[r²SCAN with semicore states] amorphous 1:3:6 indium-gallium-zinc oxide, O atom (bonded to 2 Ga and 1 Zn at 1.79 to 2.08 Å), defect-free, melt-quenched sample 2 (remark: such values missed their lab check; a learned potential made the glass): NQCC C_Q for ¹⁷O = 5.13 MHz